{"formula": "Sr4Ti3O10", "sg": "I4/mmm", "case": "Ga substituting for Ti (site 2 of 2), 8.33% Ga", "xc": "r2SCAN meta-GGA", "a [Å]": 3.905, "cell length c [Å]": 28.16, "average nearest-neighbor distance at the 6-coordinate dopant site [Å]": 1.986, "relative change in volume per atom [%]": 0.040}
{"formula": "GaAg3Te4", "sg": "I-42m", "case": "Se_Te center, 1 out of 16", "xc": "r2SCAN meta-GGA", "a [Å]": 6.222, "cell length c [Å]": 12.59, "average nearest-neighbor distance at the 4-coordinate dopant site [Å]": 2.563, "relative change in volume per atom [%]": -1.214}
{"formula": "In3Ga2AlN6", "sg": "R3", "case": "Si substituting for Ga (site 1 of 2), 1 in 4", "xc": "r2SCAN meta-GGA", "a [Å]": 5.764, "cell length c [Å]": 16.50, "average nearest-neighbor distance at the 4-coordinate dopant site [Å]": 1.808, "relative change in volume per atom [%]": -0.614}
{"formula": "Ir5VSc2B2", "sg": "P4/mbm", "case": "Al_B center, 1 out of 8", "xc": "r2SCAN meta-GGA", "a [Å]": 9.236, "cell length c [Å]": 3.204, "average nearest-neighbor distance at the 6-coordinate dopant site [Å]": 2.418, "relative change in volume per atom [%]": 1.583}
{"formula": "TiS3", "sg": "P2_1/m", "case": "La_Ti center, 1 out of 8", "xc": "r2SCAN+D3(BJ)", "a [Å]": 5.012, "cell parameter along the b axis [Å]": 3.503, "cell length c [Å]": 8.986, "average nearest-neighbor distance at the 8-coordinate dopant site [Å]": 2.879, "relative change in volume per atom [%]": 6.314}
{"formula": "half-Heusler PbAuHo", "measured": "a = 6.718 Å (MgAgAs type, X-ray powder diffraction)", "xc": "DFT (PBEsol)", "a [Å]": 6.785, "calculated density [g cm⁻³]": 12.10, "mean NN distance [Å]": 2.938, "smallest interatomic separation [Å]": 2.938}
{"formula": "W2NbTa3C3", "sg": "P3m1", "xc": "r2SCAN meta-GGA", "a [Å]": 3.101, "cell length c [Å]": 14.49}
{"formula": "CsNaHgTe2", "sg": "C2/m", "case": "S substituting for Te, 1 in 12", "xc": "HSE06 hybrid DFT", "a [Å]": 7.182, "cell parameter along the b axis [Å]": 16.21, "cell length c [Å]": 6.987, "average distance from the dopant site to its nearest neighbor [Å]": 2.337, "relative change in volume per atom [%]": -1.557}